Computed values

LAK on r²SCAN geometries gives an O atom (bonded to 1 In, 2 Ga and 1 Zn; 2.52 Å from the defect) at interstitial H (charge -1; as H on metal; nearest metals Ga at 1.8 Å, In at 2.0 Å, Zn at 2.3 Å, Ga at 2.9 Å and In at 3.2 Å) in non-crystalline InGaZnO4 (remark: such values missed their lab check; a learned potential made the glass; usually not the lowest form at this charge; includes a lasting rearrangement of the glass; the sign means little, as η is near 1) a ¹⁷O C_Q of -1.14 MHz.